| Compound | Case | Theory | Surface energy [J/m2] |
|---|---|---|---|
| trigonal Cl6InNa3 | (0001) surface plane, 6.2-Å-thick slab | HSE06 hybrid DFT | 0.15 |